First-principles data

otherwise H-terminated Si0.5Ge0.5(001)-(2×1), coherently strained to Si (−2.0% strain), reaction Si2H6(g) → SiH3* + SiH3* (dissociative adsorption; SiH3 goes to the Si atom and SiH3 to the Ge atom) at the two atoms of one dimer (bare Si and bare Ge), 2.36 nm² cell; transition-state theory on RPBE//r2SCAN+rVV10 (remark: r2SCAN+rVV10 missed its lab check on barriers; one random arrangement of the alloy); log10 of the rate in s⁻¹ per unoccupied site for gas-phase reactant at 1 Torr crossing the barrier at 400 °C: -4.8; log10 of the rate in s⁻¹ per unoccupied site for gas-phase reactant at 1 Torr crossing the barrier at 600 °C: -3.2; log10 of the rate in s⁻¹ per unoccupied site for gas-phase reactant at 1 Torr crossing the barrier at 800 °C: -2.2; log10 of the rate in s⁻¹ per unoccupied site for gas-phase reactant at 1 Torr crossing the barrier at 1000 °C: -1.4
amorphous SiO2 with 4.1 Si-CH3 per nm², etch step (*O)2Si(CH3)2 + HCl(g) → (*O)SiCl(CH3)2 + *OH (HCl breaking the Si-O back bond), at the Si that starts bonded to O at 1.64, O at 1.65, C at 1.84 and C at 1.85 Å, whose 1.65 Å bond breaks, 1.45 nm² cell; transition-state theory on HSE06-D3(BJ)//r2SCAN+rVV10 with a CCSD(T) cluster correction (remark: r2SCAN+rVV10 missed its lab check on barriers; may include the release of crowding strain; one patch of a glass that a learned potential made; one site of one small amorphous model); log10 of the forward rate per vacant site (s⁻¹) from the gas at a reactant partial pressure of 1 Torr and 25 °C: -20.7; log10 of the forward rate per vacant site (s⁻¹) from the gas at a reactant partial pressure of 1 Torr and 250 °C: -10.8; log10 of the forward rate per vacant site (s⁻¹) from the gas at a reactant partial pressure of 1 Torr and 600 °C: -5.4; log10(k/s⁻¹) for barrier crossing from the adsorbed state at 25 °C: -15.8; log10(k/s⁻¹) for barrier crossing from the adsorbed state at 250 °C: -4.1; log10(k/s⁻¹) for barrier crossing from the adsorbed state at 600 °C: 2.1
otherwise passivated Si(110):H surface, reaction GeH3SiH3(g) → GeH2SiH3* + H* (dissociative adsorption) at two bonded surface atoms (bare Si and bare Si), 1.25 nm² cell; transition-state theory on RPBE//r2SCAN+rVV10 (remark: r2SCAN+rVV10 missed its lab check on barriers); log10 of the gas-surface reaction rate per available site (s⁻¹) at a reactant partial pressure of 1 Torr and 400 °C: -2.7; log10 of the gas-surface reaction rate per available site (s⁻¹) at a reactant partial pressure of 1 Torr and 600 °C: -1.7; log10 of the gas-surface reaction rate per available site (s⁻¹) at a reactant partial pressure of 1 Torr and 800 °C: -1.1; log10 of the gas-surface reaction rate per available site (s⁻¹) at a reactant partial pressure of 1 Torr and 1000 °C: -0.6
surface-fluorinated monoclinic HfO2(-111) (F coverage: 18.3 atoms/nm²), ligand transfer F* + SiCl4 → Cl* + SiFCl3, which hands Cl to a top Hf atom (originally bonded to 5 F and 3 O; already with 2 Cl in place of as many F; already 2.8 Å from its original site), 1.31 nm² cell; transition-state theory on r2SCAN+rVV10 (remark: this method missed its lab check on barriers; a higher saddle may lie on the way; the barrier may be largely the molecule's release from another site; the starting surface has a lower form; the surface is metastable, as it has a lower form); base-10 logarithm of the forward rate per unoccupied site in s⁻¹, from the gas at 1 Torr, 150 °C: -5.9; base-10 logarithm of the forward rate per unoccupied site in s⁻¹, from the gas at 1 Torr, 250 °C: -4.7; base-10 logarithm of the forward rate per unoccupied site in s⁻¹, from the gas at 1 Torr, 350 °C: -3.8; log10(k/s⁻¹) from the adsorbed state at 150 °C: -1.3; log10(k/s⁻¹) from the adsorbed state at 250 °C: 1.2; log10(k/s⁻¹) from the adsorbed state at 350 °C: 2.9
fluorinated α-phase Al2O3(0001) with 15.3 F per square nanometre, ligand transfer F* + AlCl(CH3)2 → CH3* + AlFCl(CH3), which hands CH3 to a top Al atom (originally bonded to 3 O and 3 F), 1.37 nm² cell; transition-state theory on rev-vdW-DF2//r2SCAN+rVV10 (remark: r2SCAN+rVV10 missed its lab check on barriers; a surface atom is also pulled from its site; the products lie above the transition state); base-10 logarithm of the forward rate per unoccupied site in s⁻¹, from the gas at 1 Torr, 150 °C: -16.5; base-10 logarithm of the forward rate per unoccupied site in s⁻¹, from the gas at 1 Torr, 250 °C: -13.3; base-10 logarithm of the forward rate per unoccupied site in s⁻¹, from the gas at 1 Torr, 350 °C: -11.1; log10(k/s⁻¹) from the adsorbed state at 150 °C: -7.7; log10(k/s⁻¹) from the adsorbed state at 250 °C: -3.9; log10(k/s⁻¹) from the adsorbed state at 350 °C: -1.3
Ge(111) with a full layer of Cl, one on each top Ge atom, etch step H(g) → H (on its neighbour Ge), with none of the surface's bonds parted (the first reaction of H• near the Ge-Ge back bond of (*Ge)3GeCl), 1.25 nm² cell; transition-state theory on r2SCAN+rVV10 (remark: this method missed its lab check on barriers; a lower path may exist; another bond may react more easily; semilocal DFT tends to lower or remove radicals' barriers; the saddle may be that of another motion); base-10 logarithm of the forward rate per unoccupied site in s⁻¹, from the gas at 1 Torr, 25 °C: 4.0; base-10 logarithm of the forward rate per unoccupied site in s⁻¹, from the gas at 1 Torr, 250 °C: 4.5; base-10 logarithm of the forward rate per unoccupied site in s⁻¹, from the gas at 1 Torr, 600 °C: 4.8
clean Si(001)-(2×1) surface, reaction AsH3(g) → AsH2* + H* (dissociative adsorption; AsH2 goes to the Si atom and H to the C atom) at the two atoms of one dimer (bare Si and bare C), 2.36 nm² cell; transition-state theory on r2SCAN+rVV10 (remark: this method missed its lab check on barriers); log10 of the rate in s⁻¹ per unoccupied site for gas-phase reactant at 1 Torr crossing the barrier at 400 °C: 3.0; log10 of the rate in s⁻¹ per unoccupied site for gas-phase reactant at 1 Torr crossing the barrier at 600 °C: 3.0; log10 of the rate in s⁻¹ per unoccupied site for gas-phase reactant at 1 Torr crossing the barrier at 800 °C: 3.0; log10 of the rate in s⁻¹ per unoccupied site for gas-phase reactant at 1 Torr crossing the barrier at 1000 °C: 3.1; log10(k/s⁻¹) from the adsorbed state at 400 °C: 8.3; log10(k/s⁻¹) from the adsorbed state at 600 °C: 9.3
β-Si3N4 (0001) slab with 6.0 surface NH2 and 6.0 surface NH per square nanometer, etch step (*N)2(*NH)Si(NH2) + HF(g) → (*N)2(*NH)SiF + NH3(g) (HF replacing NH2), 1.50 nm² cell; transition-state theory on ωB97M-V//r2SCAN+rVV10 (remark: r2SCAN+rVV10 missed its lab check on barriers); base-10 logarithm of the forward rate per unoccupied site in s⁻¹, from the gas at 1 Torr, 250 °C: -1.1; base-10 logarithm of the forward rate per unoccupied site in s⁻¹, from the gas at 1 Torr, 600 °C: 0.3; log10(k/s⁻¹) from the adsorbed state at 25 °C: -4.4; log10(k/s⁻¹) from the adsorbed state at 250 °C: 2.8; log10(k/s⁻¹) from the adsorbed state at 600 °C: 6.7